Computed values

PET-OMAD-S+D3(BJ) (machine-learned potential) run on Ga3NPAs in Imm2 (remark: without LO-TO splitting) finished: highest optical phonon frequency at Γ = 467 1/cm
GGA-PBEsol run on AgCu2PSe4 in I-42m (remark: without LO-TO splitting) finished: highest optical phonon frequency at Γ = 358 1/cm
PET-OMat-S (machine-learned potential) run on Co4Pd in P-3m1 (remark: without LO-TO splitting) finished: highest optical phonon frequency at Γ = 289 1/cm
rVV10 run on Ni2NbTe2Se in P21/m (remark: without LO-TO splitting) finished: highest optical phonon frequency at Γ = 255 1/cm
PET-OMat-S (machine-learned potential) run on Au4SrBa in P6/mmm (remark: without LO-TO splitting) finished: highest optical phonon frequency at Γ = 117 1/cm
GGA-PBEsol run on MgLaZn in P-62m (remark: without LO-TO splitting) finished: highest optical phonon frequency at Γ = 260 1/cm
GGA-PBEsol run on BiIn5Mg2 in Pbam (remark: without LO-TO splitting) finished: highest optical phonon frequency at Γ = 164 1/cm
GGA-PBEsol run on ZnCoZr in P-62m (remark: without LO-TO splitting) finished: highest optical phonon frequency at Γ = 252 1/cm